| Formula | Case | Theory | Remark | Harmonic frequency [cm⁻¹] |
|---|---|---|---|---|
| SiO₂ (amorphous, surface OH: 4.1 nm⁻²) | band of the antisymmetric Mo-Cl stretch of Cl bonded to Mo (one mode per cell) at the reacting site before the step O-H* + (O)2MoCl3* → (O)3MoCl2* + HCl (earlier: MoCl5 binds at O-H and loses Cl as HCl, then the grafted group loses Cl as HCl to another O-H), in-plane cell area of 1.5 nm² | PBEsol | such values missed their lab check in r2SCAN+rVV10; one small patch, and a learned potential made the glass; less sure, as it couples to atoms that were held | 359 |